Calculated properties

Crystal & System & Method & Remark & E_ads of the molecule (negative = bound) [eV] \\
\hline
methylated a-SiO2 (SiOCH model) with 2.8 Si-CH3 and 1.4 OH per nm² & SiH4 adsorbed, supercell area of 1.45 nm² & ωB97M-V//r2SCAN+rVV10 & not checked against measurements; one patch of a glass that a learned potential made; the slab may have a lower form & -0.33 \\